First-principles data

## Cu4AlGa3Te8 (space group C2)
DFT-HSE06 results
remark: doubtful: it includes the strain energy of another functional's geometry
mixing enthalpy with respect to I-42d CuGaTe2 and I-42d CuAlTe2: 0.207 meV per atom